{"compound": "diamond-cubic Ge", "space_group": "Fd-3m", "system": "vacancy of Ge next to interstitial F, at the measured lattice, charge -1, spin 1, about Cs symmetry, nucleus: Ge with 4 Ge at 2.45 to 2.53 Å, 4.39 Å from the atom with the most spin, mean of 2 alike", "method": "HSE06 hybrid DFT", "remark": "the ground state is unsure; probably depends on the cell's size", "net spin on the atom (in its Voronoi cell) [electrons]": 0.057, "net s spin on the atom (in its PAW sphere) [electrons]": 0.009, "net p spin on the atom (in its PAW sphere) [electrons]": 0.021, "net d spin on the atom (in its PAW sphere) [electrons]": 0.001}
{"compound": "monoclinic HfO2", "space_group": "P21/c", "system": "(Y_Hf + Lu_Hf) complex, charge -1, spin 1/2, about C1 symmetry, nucleus: Lu with 7 O at 2.16 to 2.29 Å, part of the defect, 2.24 Å from the atom with the most spin", "method": "HSE06 hybrid DFT", "remark": "this charge is never the stable one", "net spin on the atom (in its Voronoi cell) [electrons]": -0.002, "net s spin on the atom (in its PAW sphere) [electrons]": -0.001, "net p spin on the atom (in its PAW sphere) [electrons]": -0.001, "net d spin on the atom (in its PAW sphere) [electrons]": -0.007, "net f spin on the atom (in its PAW sphere) [electrons]": 0.005}
{"compound": "A-type La2O3", "system": "(Sr_La + N_O) complex, charge +3, spin 1/2, on the O site with 4 La at a mean 2.39 Å, about C1 symmetry, nucleus: O with 6 La at 2.60 to 2.80 Å, 3.23 Å from the atom with the most spin", "method": "r2SCAN on HSE06 geometries", "net spin on the atom (in its Voronoi cell) [electrons]": 0.011}
{"compound": "MgO", "space_group": "Fm-3m", "system": "(Sc_Mg + Sc_Mg) complex, charge +1, spin 1/2, about D2h symmetry, nucleus: O with 4 Mg at 2.06 to 2.16 Å and 2 Sc at 2.15 to 2.16 Å, 2.15 Å from the atom with the most spin, mean of 2 alike", "method": "r2SCAN on HSE06 geometries", "net spin on the atom (in its Voronoi cell) [electrons]": 0.048}
{"compound": "4H-SiC", "space_group": "P63mc", "system": "(Si_C + Si_C) complex, 4H polytype, charge +1, spin 1/2, on the hexagonal site of C and the hexagonal site of C, about Cs symmetry, nucleus: C with 4 Si at 1.81 to 1.92 Å, 3.21 Å from the atom with the most spin", "method": "r2SCAN on HSE06 geometries", "net spin on the atom (in its Voronoi cell) [electrons]": 0.022}
{"compound": "alpha-quartz SiO2", "system": "(Sn_Si + Mg_Si) complex, charge -1, spin 1/2, about C1 symmetry, nucleus: Si with 4 O at 1.60 to 1.62 Å, 4.62 Å from the atom with the most spin", "method": "DD-PBE0 on HSE06 geometries", "remark": "HSE06, which gave the structure, may spread the hole too far", "net spin on the atom (in its Voronoi cell) [electrons]": 0.000}
{"compound": "HfSiO4", "space_group": "I41/amd", "system": "La on Hf's site next to a vacancy of O, charge -2, spin 1/2, about Cs symmetry, nucleus: Hf with 8 O at 2.09 to 2.35 Å, 3.54 Å from the atom with the most spin", "method": "HSE06 hybrid DFT", "net spin on the atom (in its Voronoi cell) [electrons]": 0.001}
{"compound": "zincblende Si0.5Ge0.5", "system": "(F_i + B_Si) complex, an ordered alloy, charge -1, spin 1/2, about C3v symmetry, nucleus: Si with 4 Ge at 2.39 to 2.40 Å, 5.55 Å from the atom with the most spin, mean of 3 alike", "method": "DD-PBE0 on HSE06 geometries", "remark": "this charge is never the stable one; probably depends on the cell's size", "net spin on the atom (in its Voronoi cell) [electrons]": 0.024}
{"compound": "HfZrO4", "space_group": "Pc", "system": "N on O's site next to Ta on Hf's site, polar orthorhombic phase, Hf and Zr in alternate (001) planes, charge -1, spin 1/2, on the O site with 2 Hf and 2 Zr at a mean 2.19 Å, about C1 symmetry, nucleus: Zr with 6 O at 2.07 to 2.28 Å and 1 N at 2.09 Å, 3.42 Å from the atom with the most spin", "method": "r2SCAN on HSE06 geometries", "net spin on the atom (in its Voronoi cell) [electrons]": 0.013}
{"compound": "c-Si", "system": "(H_i + S_Si) complex, charge 0, spin 1/2, about C3v symmetry, nucleus: Si with 4 Si at 2.36 to 2.37 Å, 5.91 Å from the atom with the most spin, mean of 6 alike", "method": "r2SCAN on HSE06 geometries", "remark": "the cell is far too small for this state", "net spin on the atom (in its Voronoi cell) [electrons]": 0.009}
{"compound": "cubic GaAs", "system": "Zr_Ga center, charge 0, spin 1/2, about D2 symmetry, nucleus: Zr with 4 As at 2.61 Å, part of the defect and with the most spin", "method": "DD-PBE0 on HSE06 geometries", "net spin on the atom (in its Voronoi cell) [electrons]": 0.681}
{"compound": "bixbyite In2O3", "system": "(V_In + Mo_In) complex, charge +1, spin 1/2, on the In site with 6 O at a mean 2.18 Å and the In site with 6 O at a mean 2.19 Å, about C1 symmetry, nucleus: In with 6 O at 2.11 to 2.27 Å, 2.22 Å from the atom with the most spin", "method": "r2SCAN on HSE06 geometries", "remark": "this charge is never the stable one", "net spin on the atom (in its Voronoi cell) [electrons]": -0.007}
{"compound": "cassiterite (SnO2)", "system": "Ni_Sn center, charge -1, spin 3/2, about D2h symmetry, nucleus: Sn with 6 O at 2.03 to 2.09 Å, 3.68 Å from the atom with the most spin, mean of 4 alike", "method": "HSE06 hybrid DFT", "remark": "the ground state is unsure", "net spin on the atom (in its Voronoi cell) [electrons]": 0.002, "net p spin on the atom (in its PAW sphere) [electrons]": 0.001, "net d spin on the atom (in its PAW sphere) [electrons]": 0.002, "net f spin on the atom (in its PAW sphere) [electrons]": 0.001}
{"compound": "cubic Y2O3", "space_group": "Ia-3", "system": "(Si_Y + Si_Y) complex, charge +1, spin 1/2, on the Y site with 6 O at a mean 2.28 Å and the Y site with 6 O at a mean 2.28 Å, about C1 symmetry, nucleus: Si with 4 O at 1.66 to 1.69 Å, part of the defect, 3.78 Å from the atom with the most spin", "method": "r2SCAN on HSE06 geometries", "remark": "this charge is never the stable one", "net spin on the atom (in its Voronoi cell) [electrons]": 0.005}
{"compound": "C", "space_group": "Fd-3m", "system": "S on C's site, charge +1, spin 1/2, about C3v symmetry, nucleus: C with 4 C at 1.53 to 1.54 Å, 3.82 Å from the atom with the most spin, mean of 3 alike", "method": "r2SCAN on HSE06 geometries", "net spin on the atom (in its Voronoi cell) [electrons]": 0.012}
{"compound": "beta-Si3N4", "system": "Ag_i center, charge -2, spin 1/2, about Cs symmetry, nucleus: Si with 4 N at 1.80 to 1.92 Å and 1 Si at 2.37 Å, with the most spin, mean of 2 alike", "method": "r2SCAN on HSE06 geometries", "remark": "this charge is never the stable one", "net spin on the atom (in its Voronoi cell) [electrons]": 0.193}
{"compound": "θ-Al2O3", "system": "(Ga_Al + F_O) complex, charge 0, spin 1/2, on the Al site with 4 O at a mean 1.77 Å and the O site with 3 Al at a mean 1.83 Å, about Cs symmetry, nucleus: F with 2 Al at 1.85 Å, part of the defect, 2.21 Å from the atom with the most spin", "method": "r2SCAN on HSE06 geometries", "remark": "this charge is never the stable one", "net spin on the atom (in its Voronoi cell) [electrons]": 0.117}
{"compound": "baddeleyite (ZrO2)", "system": "Pd_Zr center, charge +2, spin 1, about C1 symmetry, nucleus: Zr with 7 O at 2.03 to 2.33 Å, 2.33 Å from the atom with the most spin", "method": "r2SCAN on HSE06 geometries", "remark": "a lower, rearranged state exists", "net spin on the atom (in its Voronoi cell) [electrons]": -0.022}
{"compound": "wurtzite GaN", "space_group": "P63mc", "system": "Li on Ga's site next to P on N's site, charge -1, spin 1/2, about C3v symmetry, nucleus: P with 3 Ga at 2.24 Å and 1 Li at 2.37 Å, part of the defect and with the most spin", "method": "DD-PBE0 on HSE06 geometries", "net spin on the atom (in its Voronoi cell) [electrons]": 0.496}
{"compound": "monoclinic Ga2O3", "system": "(Fe_Ga + F_O) complex, charge 0, spin 2, on the O site with 3 Ga at a mean 1.91 Å and the Ga site with 6 O at a mean 2.00 Å, about C1 symmetry, nucleus: F with 2 Ga at 1.90 to 2.13 Å and 1 Fe at 2.26 Å, part of the defect, 2.26 Å from the atom with the most spin", "method": "HSE06 hybrid DFT", "net spin on the atom (in its Voronoi cell) [electrons]": 0.028, "net s spin on the atom (in its PAW sphere) [electrons]": 0.002, "net p spin on the atom (in its PAW sphere) [electrons]": 0.014}
{"compound": "w-AlN", "system": "(Ti_Al + S_N) complex, charge +1, spin 1/2, about Cs symmetry, nucleus: Al with 4 N at 1.85 to 1.94 Å, 2.72 Å from the atom with the most spin", "method": "DD-PBE0 on HSE06 geometries", "net spin on the atom (in its Voronoi cell) [electrons]": 0.006}